First-principles data

r²SCAN on HSE06 geometries gives Mg(Hf) in monoclinic hafnium oxide in P2_1/c (charge -1, spin 1/2, about C1 symmetry, nucleus: O with 3 Hf at 2.03 to 2.16 Å, 2.82 Å from the atom with the most spin) (remark: this charge is never the stable one) an e²qQ/h for ¹⁷O of -1.11 MHz and a Voronoi spin population of the atom of 0.049 electrons.
r²SCAN on HSE06 geometries predicts that the (N(O) + V(O)) complex in α-alumina in R-3c (charge +2, spin 1/2, about C1 symmetry, nucleus: O with 4 Al at 1.87 to 1.96 Å, 2.57 Å from the atom with the most spin) has an e²qQ/h for ¹⁷O of 2.38 MHz and a Voronoi spin population of the atom of 0.032 electrons.
r²SCAN on HSE06 geometries gives P on O's site in alpha-quartz SiO2 in P3221 (charge +1, spin 1, about C1 symmetry, nucleus: O with 2 Si at 1.59 to 1.62 Å, 3.09 Å from the atom with the most spin) (remark: the ground state is unsure) an e²qQ/h for ¹⁷O of -5.07 MHz and a Voronoi spin population of the atom of 0.041 electrons.
r²SCAN on HSE06 geometries gives Au on Ga's site in InGaZnO4 in P2/m (Ga and Zn ordered in rows, charge +1, spin 1/2, about Cs symmetry, nucleus: O with 1 Ga at 1.85 Å, 1 Au at 1.99 Å and 1 Zn at 2.04 Å, 3.42 Å from the atom with the most spin, mean of 2 alike) (remark: the sign means little, as η is near 1) an e²qQ/h for ¹⁷O of -7.17 MHz.